Calculated properties

Calculations on SrCaTiO4 (Ama2) with HSE06 hybrid DFT yield a calculated band-gap energy of 5.76 eV.

Calculations on Ce2Co5P3 (P4mm) with r2SCAN meta-GGA yield a calculated band-gap energy of 0.00 eV.

With optB86b-vdW, we obtain for Li2PtI6 (R-3) a calculated band-gap energy of 0.98 eV.

Calculations on FrBaF3 (Pnma) with HSE06 hybrid DFT yield a calculated band-gap energy of 7.28 eV.

With HSEsol, we obtain for BaSrP2Se6 (P2_1) a calculated band-gap energy of 3.16 eV.

With GGA-PBE, we obtain for Cs4Pb4Sn5 (I4) (no spin) a calculated band-gap energy of 0.90 eV.

With HSEsol, we obtain for Tl3BO3 (P6_3/m) a calculated band-gap energy of 1.92 eV.

With GGA-PBE, we obtain for CaMgCu (Pnma) a calculated band-gap energy of 0.00 eV.

Calculations on RbTlSe2 (I4/mcm) with DD-RSH-CAM with spin-orbit coupling yield a calculated band-gap energy of 2.22 eV.

With HSE06 hybrid DFT, we obtain for Hg2MnTeO6 (R-3) a calculated band-gap energy of 0.94 eV.

With r2SCAN meta-GGA, we obtain for Mn3Ir4 (Cmcm) a calculated band-gap energy of 0.00 eV.

With r2SCANh, we obtain for Na3GaGeO5 (P2_1/c) a calculated band-gap energy of 4.25 eV.